Computed values

[HSE06] InGaAlN3 (Cm): calculated band gap = 2.4 eV
[PBEsol0] Mg5O6Zn (P-4m2, no. 115): calculated band gap = 4.7 eV
[rVV10] SSb2Te2 (C2/m, no. 12): calculated band gap = 0.0 eV
[HSE06] CaCoH6K (F-43m, no. 216): calculated band gap = 4.4 eV